First-principles data

Task: estimate the PET-OMat-S (machine-learned potential) result for RbK3Se2Br12 [P-4m2].
Answer: maximum phonon frequency at Γ (simulation cell) 211.3 cm⁻¹

Task: estimate the MACE-MPA-0 (machine-learned potential) result for Ba2SrCaTi4O12 [I4/mmm].
Answer: maximum phonon frequency at Γ (simulation cell) 789.1 cm⁻¹